Within r2SCAN, the (010) surface plane of monoclinic RbVCl6 (No. 12) (d_slab = 17.2 Å) is found to have an average nearest-neighbour interatomic distance of 2.404 Å, a slab thickness d between the centres of the outermost atoms of 17.40 Å and a shortest nearest-neighbor distance of 2.229 Å.

The (111) surface plane of cubic Cs2ThCl6 (No. 225) (d_slab = 12.3 Å) was studied in HSE06, where its average nearest-neighbour interatomic distance equals 2.914 Å, its slab thickness d between the centres of the outermost atoms equals 9.345 Å and its shortest nearest-neighbor distance equals 2.667 Å.

Within HSE06, the (010) surface plane of orthorhombic Sc3GaAlN5 (No. 44) (d_slab = 6.6 Å) is found to have an average nearest-neighbour interatomic distance of 2.120 Å, a slab thickness d between the centres of the outermost atoms of 4.462 Å and a shortest nearest-neighbor distance of 2.052 Å.

Within r2SCAN, the (100) surface plane of monoclinic LaPtGe3 (No. 10) (d_slab = 8.5 Å) is found to have an average nearest-neighbour interatomic distance of 2.588 Å, a slab thickness d between the centres of the outermost atoms of 9.036 Å and a shortest nearest-neighbor distance of 2.378 Å.

The (100) surface of Fe5Ga (Cmmm) (7.8 Å film) was studied in r2SCAN, where its average nearest-neighbour interatomic distance equals 2.473 Å, its slab thickness d between the centres of the outermost atoms equals 6.205 Å and its shortest nearest-neighbor distance equals 2.448 Å.

Within PBEsol, the (110) surface of MnFeCoPd (P4mm) (3.8 Å film) is found to have an average nearest-neighbour interatomic distance of 2.396 Å, a slab thickness d between the centres of the outermost atoms of 2.006 Å and a shortest nearest-neighbor distance of 2.237 Å.

Within r2SCAN, the (100) surface of MgMnCu2S4 (I-42m) (5.3 Å film) is found to have an average nearest-neighbour interatomic distance of 2.195 Å, a slab thickness d between the centres of the outermost atoms of 5.167 Å and a shortest nearest-neighbor distance of 2.145 Å.

The (11-20) surface plane of rhombohedral TaWMo4Al2 (No. 166) (d_slab = 4.4 Å) was studied in r2SCAN, where its average nearest-neighbour interatomic distance equals 2.569 Å, its slab thickness d between the centres of the outermost atoms equals 2.994 Å and its shortest nearest-neighbor distance equals 2.464 Å.

The (101) surface plane of tetragonal Ca4PtAu (No. 123) (d_slab = 8.1 Å) was studied in r2SCAN, where its average nearest-neighbour interatomic distance equals 2.981 Å, its slab thickness d between the centres of the outermost atoms equals 6.336 Å and its shortest nearest-neighbor distance equals 2.924 Å.

Within PBEsol, the (010) surface plane of monoclinic Fe2AgS3 (No. 14) (d_slab = 9.2 Å) (remark: doubtful) is found to have an average nearest-neighbour interatomic distance of 2.179 Å, a slab thickness d between the centres of the outermost atoms of 9.383 Å and a shortest nearest-neighbor distance of 2.083 Å.

A 2D sheet of trigonal TiSnPtSe6 (No. 149) (N = 4 layers) was studied in r2SCAN+rVV10, where its average nearest-neighbour interatomic distance equals 2.537 Å, its out-of-plane distance between the outermost atoms equals 21.35 Å and its average interlayer spacing equals 6.125 Å.

The (001) surface of Y2Pt6Al (C2/m) (12.0 Å film) was studied in r2SCAN, where its average nearest-neighbour interatomic distance equals 2.567 Å, its slab thickness d between the centres of the outermost atoms equals 9.662 Å and its shortest nearest-neighbor distance equals 2.449 Å.

The (100) surface plane of tetragonal IrPd3 (No. 139) (d_slab = 5.8 Å) was studied in r2SCAN, where its average nearest-neighbour interatomic distance equals 2.679 Å, its slab thickness d between the centres of the outermost atoms equals 3.930 Å and its shortest nearest-neighbor distance equals 2.647 Å.

Within r2SCAN, the (110) surface plane of tetragonal YSc4 (No. 139) (d_slab = 7.0 Å) is found to have an average nearest-neighbour interatomic distance of 3.136 Å, a slab thickness d between the centres of the outermost atoms of 4.910 Å and a shortest nearest-neighbor distance of 3.041 Å.

Within r2SCAN, the (100) surface plane of tetragonal TiRh2Sn (No. 139) (d_slab = 8.2 Å) is found to have an average nearest-neighbour interatomic distance of 2.652 Å, a slab thickness d between the centres of the outermost atoms of 6.755 Å and a shortest nearest-neighbor distance of 2.564 Å.

The (001) surface plane of cubic CrAsTe (No. 198) (d_slab = 9.4 Å) was studied in PBEsol, where its average nearest-neighbour interatomic distance equals 2.508 Å, its slab thickness d between the centres of the outermost atoms equals 7.846 Å and its shortest nearest-neighbor distance equals 2.406 Å.

Within PBEsol, the (11-20) surface of Ru3RhCo3 (R3m) (6.5 Å film) is found to have an average nearest-neighbour interatomic distance of 2.431 Å, a slab thickness d between the centres of the outermost atoms of 5.222 Å and a shortest nearest-neighbor distance of 2.330 Å.

The (101) surface plane of tetragonal VMo4GeSi2 (No. 140) (d_slab = 8.6 Å) was studied in r2SCAN, where its average nearest-neighbour interatomic distance equals 2.520 Å, its slab thickness d between the centres of the outermost atoms equals 7.392 Å and its shortest nearest-neighbor distance equals 2.389 Å.

The (11-20) surface plane of rhombohedral CoCu2Al4 (No. 166) (d_slab = 4.1 Å) was studied in r2SCAN, where its average nearest-neighbour interatomic distance equals 2.488 Å, its slab thickness d between the centres of the outermost atoms equals 2.846 Å and its shortest nearest-neighbor distance equals 2.277 Å.

The (110) surface plane of tetragonal Ti4CrPd3 (No. 123) (d_slab = 6.2 Å) was studied in PBEsol, where its average nearest-neighbour interatomic distance equals 2.596 Å, its slab thickness d between the centres of the outermost atoms equals 4.319 Å and its shortest nearest-neighbor distance equals 2.520 Å.

The (100) surface plane of tetragonal Ca4Pd2N (No. 139) (d_slab = 7.0 Å) was studied in PBEsol, where its average nearest-neighbour interatomic distance equals 2.529 Å, its slab thickness d between the centres of the outermost atoms equals 5.052 Å and its shortest nearest-neighbor distance equals 2.336 Å.

Within r2SCAN, the (010) surface plane of monoclinic Sr2Pt2InSn3 (No. 8) (d_slab = 8.9 Å) is found to have an average nearest-neighbour interatomic distance of 2.812 Å, a slab thickness d between the centres of the outermost atoms of 7.017 Å and a shortest nearest-neighbor distance of 2.667 Å.

Within r2SCAN, the (010) surface of SiC (Amm2) (15.7 Å film) is found to have an average nearest-neighbour interatomic distance of 1.784 Å, a slab thickness d between the centres of the outermost atoms of 15.03 Å and a shortest nearest-neighbor distance of 1.528 Å.

A (11-20) film of CaLa2Ir (about 8 Å thick (on the ordered crystal's own axes), with Y for the outermost Ca) was studied in PBEsol, where its average nearest-neighbour interatomic distance equals 2.927 Å, its out-of-plane distance between the outermost atoms equals 6.099 Å and its first-neighbor distance from a substitutional site to the film's host atoms equals 3.526 Å.